Calculated properties

O2 adsorbed on bare TiC(100), coverage 0.82 per nm², reacted: split into 2 × O (on C and Ti), 1 O-O bond opened; RPBE (remark: the same calculation in r2SCAN+rVV10 missed its lab check; other products may be lower); reactive adsorption energy relative to the gas-phase molecule (negative = exothermic) -4.31 eV
InAs(110) surface without adsorbates, reaction WF6 → WF5* + F* (dissociative adsorption), lateral cell area of 1.57 nm²; transition-state theory on RPBE//r2SCAN+rVV10 (remark: r2SCAN+rVV10 missed its lab check on barriers); log10 of the rate in s⁻¹ per unoccupied site for gas-phase reactant at 1 Torr crossing the barrier at 100 °C -17.4; log10 of the rate in s⁻¹ per unoccupied site for gas-phase reactant at 1 Torr crossing the barrier at 200 °C -13.4; log10 of the rate in s⁻¹ per unoccupied site for gas-phase reactant at 1 Torr crossing the barrier at 300 °C -10.8; log10 of the rate in s⁻¹ per unoccupied site for gas-phase reactant at 1 Torr crossing the barrier at 400 °C -9.0
gaseous dmamp, name: 1-dimethylamino-2-methyl-2-propoxyl radical; binary-encounter-Bethe (BEB) theory on Hartree-Fock orbitals with an ωB97M-V threshold (remark: not checked against measurements); total EI cross section (8 eV) 0.00940 Å²; total EI cross section (10 eV) 0.300 Å²; total EI cross section (12 eV) 0.732 Å²; total EI cross section (15 eV) 1.80 Å²
dissociation of adsorbed CH₃C(CH₃)NCHCH into adsorbed CH₃CCH₃ and CHCHN on the Al-terminated NiAl(100) surface; rev-vdW-DF2 (remark: this method missed its lab check); activation barrier relative to the adsorbed reactant 0.82 eV
amorphous In-Ga-Zn oxide (In:Ga:Zn = 5:1:3), O atom (bonded to 2 In and 2 Zn; 2.68 Å from the defect) at an O vacancy holding one H (charge -1; as H on metal; the missing O was bonded to 1 In, 1 Ga and 1 Zn; nearest metals Zn at 1.5 Å, In at 2.1 Å, Ga at 2.5 Å, Zn at 3.3 Å and Zn at 3.4 Å); HSE06 on r2SCAN geometries (remark: such values missed their lab check; a learned potential made the glass; it may ionize in a larger cell; metals trap two of the electrons, and in HSE06 such forms are almost never as stable as charge +1); ¹⁷O C_Q 2.79 MHz
monoclinic HfO₂ (P2₁/c), lanthanum–aluminum complex (La_Hf–Al_Hf), charge -1, spin 1/2, about C1 symmetry, nucleus: La with 8 O at 2.23 to 3.26 Å, part of the defect, 2.47 Å from the atom with the most spin; PBEsol on HSE06 geometries (remark: this charge is never the stable one); Voronoi spin population of the atom 0.017 electrons
diffusion of the pair of substitutional Cu and a vacancy on Ta sites along the (10-13) twin boundary in WC-type TaN; RPBE (remark: not checked against measurements; not relaxed in its magnetic state); defect segregation energy with respect to bulk TaN (negative = bound) -2.69 eV
perovskite SrZrO₃ with 2 Sc substituting for Zr and 1 O vacancy per 8 formula units, lowest-energy configuration found, zero stress, space group Pm, pseudocubic axes a ≤ b ≤ c, single-domain response at 0 K and constant strain; r2SCAN+rVV10 with PBEsol's Born charges and ε∞ (remark: not checked against measurements); relative permittivity ε_r in the a direction from the D–E chord between ±1 MV/cm 31.7; polarization change ΔP along a under an applied field of 1 MV/cm 2.72 μC/cm²; energy storage density at 1 MV/cm along the a axis 1.35 J/cm³
hydrogen-terminated diamond(100) (2×1), a single H on every dimer atom, after 2.0 HF per nm² have adsorbed, reaction HF(g) → HF(surface, split or whole), A = 1.01 nm² per surface cell; HSE06//r2SCAN+rVV10 (remark: r2SCAN+rVV10 missed its lab check on metals; a rebuilt layer, which a real surface needn't reach); mean ΔE_rxn from zero up to this coverage 0.51 eV; incremental reaction energy, averaged from 1.0 per nm² up to this coverage -0.27 eV
gaseous Ga(SiCl3)Cl2, name: dichloro(trichlorosilyl)gallium; G0W0@ωB97X-D3(BJ)//ωB97X-D3(BJ); binding energy of occupied level 1, counted from the highest, with levels of like energy grouped 10.8 eV
beta-Ga2O3 (C2/m), Au on Ga's site, on the Ga site with 6 O neighbours at a mean 2.00 Å, net spin 0 μB at charge 0 and 1 μB at charge -1; r²SCAN (remark: this method missed its lab check); transition level ε(0/-) measured from the VBM 2.42 eV; transition level ε(0/-) measured down from the CBM 0.60 eV
B1 PbSe, magnesium interstitial (Mgᵢ); DD-RSH-CAM; minimum Mg–Se interatomic distance in charge state +2 2.57 Å
bare W(110) facet, reaction Ni(CO)4 → Ni(CO)3* + CO* (dissociative adsorption), lateral cell area of 1.13 nm²; r2SCAN+rVV10 (remark: this method missed its lab check on barriers; a lower path may exist); surface reaction barrier from the adsorbed reactant, E_act 0.20 eV; transition-state energy relative to the separated reactants -5.00 eV; reverse reaction barrier 0.16 eV
clean (10-10) facet of wurtzite-phase ZnO, reaction InMe3 → InMe2* + Me* (dissociative adsorption), lateral cell area of 1.34 nm²; r2SCAN+rVV10; d(In-O) of the new bond, product 2.27 Å; d(C-Zn) of the new bond, product 1.97 Å
bare Ge(100), with buckled dimers (p(2×2)), Cl atom (bonded to Ge of the surface) of reacted Si2Cl6 (split into Cl5Si2 (on Ge) and Cl (on Ge)), coverage 0.78 per nm²; r2SCAN ΔSCF on r2SCAN+rVV10 geometries (remark: its lab check passed, but had no case like this; other products may be lower); Cl 2p3/2 binding energy (referenced to the vacuum level of the adsorbate-free surface, calibrated to one measured line) 203.11 eV
wurtzite AlN (P63mc), Ga on Al's site next to interstitial H, charge 0, spin 1/2, about Cs symmetry, nucleus: Ga with 4 N at 1.94 to 1.95 Å, part of the defect, 2.46 Å from the atom with the most spin; PBEsol on HSE06 geometries (remark: this charge is never the stable one); Voronoi spin population of the atom 0.001 electrons
cubic ordered Mg₀.₁₂₅Zn₀.₈₇₅Se (F-43m), substitutional silicon on the selenium site (Si_Se), ordered alloy, 16e Wyckoff site, 4-fold Zn coordination, average bond length 2.47 Å, defect-favouring growth limit, μ_Si = 0 eV and μ_Se = -1.7 eV referenced to the pure elements; r2SCAN with HSE06 band edges (remark: an unsure finite-size correction; not checked against measurements); defect formation energy at the valence band maximum (q = +4) 0.88 eV
InAlP2 (P-4m2), C on Al's site; DD-RSH-CAM (remark: this method missed its lab check); maximum stable charge state 1 e; lower end of the stable charge-state range -1 e
bixbyite In₂O₃ (Ia-3), substitutional vanadium on the indium site, charge +1, spin 1/2, on the In site with 6 O at a mean 2.19 Å, about C2 symmetry, nucleus: In with 6 O at 2.17 to 2.27 Å, 3.78 Å from the atom with the most spin, mean of 2 alike; PBEsol on HSE06 geometries (remark: rough, as it's sensitive to the k-mesh; the isotropic part lacks core polarization); A_iso(¹¹⁵In) 9.96 MHz; b(¹¹⁵In) (A∥ = a + 2b) 0.48 MHz
reaction Si2H6* → SiH3SiH2* + H* on Si-terminated tetragonal MoSi2(112) precovered with 3.6 (Cp) per nm², lateral cell area: 1.65 nm²; harmonic transition-state theory on RPBE//rev-vdW-DF2 (remark: the layer rearranges into a higher form than its reference, and a lower one may exist; the search may have missed a lower arrangement of the layer); lg(k_rev/s⁻¹) at 300 °C, site-normalised, unit coverages 7.0; log10(s_r) at 300 °C, with s_r the reactive sticking coefficient without blocking by the layer -19.8
gaseous SnMe2(SiH3), name: dimethyl(silyl)tin; G0W0@ωB97X-D3(BJ)//ωB97X-D3(BJ) (remark: not checked against measurements); binding energy of occupied level 1, counted from the highest, with levels of like energy grouped 7.5 eV; binding energy of occupied level 2, counted from the highest, with levels of like energy grouped 9.6 eV; binding energy of occupied level 3, counted from the highest, with levels of like energy grouped 9.9 eV; binding energy of occupied level 4, counted from the highest, with levels of like energy grouped 10.1 eV; binding energy of occupied level 5, counted from the highest, with levels of like energy grouped 10.3 eV; binding energy of occupied level 6, counted from the highest, with levels of like energy grouped 12.5 eV
a-CaMgSi₂O₆, one H2O molecule, at the saddle point of the hop through one cell's limiting aperture, centered 1.51 Å from the closest atom of the undeformed glass, nearest contact H–O 1.24 Å; r2SCAN+rVV10 (remark: a learned potential made the glass; bonds of the glass change; for the intact gas, which may also react with the glass; the gas reacts beyond the saddle; a lower path may be missing); highest harmonic eigenfrequency of the guest with the glass immobilised 3170 cm^-1; harmonic wavenumber ν̃ of the 2nd highest guest mode in a rigid glass matrix 1560 cm^-1; harmonic vibrational frequency of the guest's 3rd highest mode with the glass atoms frozen 1370 cm^-1; 4th highest harmonic vibrational wavenumber of the guest in the rigid glass 1230 cm^-1; 5th highest harmonic vibrational wavenumber of the guest in the rigid glass 1230 cm^-1; 6th highest harmonic vibrational wavenumber of the guest in the rigid glass 1000 cm^-1
hydroxylated (001)-oriented monoclinic ZrO₂ surface with 7.5 × 10¹⁴ bridging OH/cm², loss peak (mostly the bend of OH bonded to two Zr) in the infrared difference spectrum (after less before, reacting groups only, field normal to the surface, 20 cm-1 line width) of the step O-H* + MoO2Cl2 → O-MoO2Cl* + HCl, A_cell = 1.1 nm²; r2SCAN+rVV10 (remark: such values missed their lab check in r2SCAN+rVV10; the product may have lower forms); vibrational frequency in the harmonic approximation 1032 cm^-1
pseudomorphic Si0.75Ge0.25 on Si(001), Si atom (bonded to 3 Si at 2.36 to 2.43 Å; 2.1 Å from the defect's centre; 7.5 Å into the Si from the other interface) at a Si vacancy (charge -2; 7.5 Å into the Si from the interface) in a stack; r2SCAN ΔSCF on HSE06 geometries (remark: atoms' shifts narrowly missed their lab check; one small model of the interface; the frozen core made Si's shifts 12% too large in test molecules); Si 2p chemical shift relative to the same atom in the absence of the defect -0.93 eV
gaseous Pt(MeCp)(NH2)3; PBE0-D3(BJ)//ωB97X-D3(BJ) (remark: a ground state's spin is unsure); singlet–triplet gap (E_T − E_S) 12.0 kJ mol⁻¹
A-La₂O₃, substitutional tin on the lanthanum site (Sn_La), total spin moment of 0 μB in the +1 charge state and 1 μB in the 0 charge state, with a metastable structure in the 0 charge state; HISS (remark: one charge is never the lowest (negative U); such values missed their lab check); E_rel (q = +1, from the q = 0 geometry) 2.41 eV
a Si dangling bond (backed by two Si and one O) with added F near the interface of HfSiO4 on Si(001), 0.7 Å into the Si from interface 1, the upper (001) face of Si against HfSiO4; r²SCAN (remark: one site in one model; the site was built around H, so may be tight; a lower structure may be missing; not checked against measurements); E_bind (E_F at Si VBM, relative to interstitial F at 8.0 Å depth in Si, positive = bound) 2.98 eV; binding energy relative to interstitial F at a depth of 8.0 Å in the Si (positive if bound) with the Fermi level at Si midgap 3.41 eV; binding energy E_b vs. F_i located 8.0 Å into the Si (E_F at the Si CBM, positive = bound) 3.45 eV
tetragonal (P42/nmc) Hf0.5Zr0.5O2 with La on 6.25% of the cation sites, Y on 6.25% of the cation sites and compensating vacancies on 3.12% of the O sites, stress-free, one quasi-random Hf14Zr14La2Y2O62 cell; HSE06 (remark: not checked against measurements; the tetragonal cell is distorted, and is tetragonal only on average); short lattice constant of the pseudocubic cell 5.133 Å; b_pc (a_pc ≤ b_pc ≤ c_pc) 5.142 Å; longest pseudocubic lattice parameter 5.171 Å
GaAs(110) with one OH on each top Ga and one H on each top As, etch step *AsH + HCl(g) → Cl (on 1 Ga) + *AsH-H (HCl splitting its H-Cl bond), A = 1.35 nm² per surface cell; ωB97M-V//r2SCAN+rVV10 (remark: not checked against measurements; the surface is metastable, as it has a lower form); reaction energy ΔE_r from the isolated reactants to the product -0.14 eV
α-Al2O3 (R-3c), Tc on Al's site, charge 0, spin 1, about C1 symmetry, nucleus: Tc with 6 O at 2.00 to 2.06 Å, part of the defect and with the most spin; PBEsol on HSE06 geometries; Voronoi spin population of the atom 1.554 electrons
cubic NbC (niobium carbide) (Fm-3m), vacancy-assisted cadmium migration, occupying the Nb lattice site, associated with a missing Nb atom; PBEsol on r2SCAN geometries (remark: not checked against measurements; the ideal crystal is unstable in this method); solute–vacancy binding energy (positive = attractive) -0.03 eV
copper impurity at the CSL Σ9 (114)[1-10] symmetric tilt boundary in fcc iridium, one impurity atom per 1.25 nm²; GGA-PBEsol (remark: only its sign in r2SCAN was checked against measurements; the parted cell's thin grains changed as it relaxed); Rice-Wang change in cleavage work per impurity atom (negative when embrittling), impurity at its minimum-energy site on either cleaved surface -0.47 eV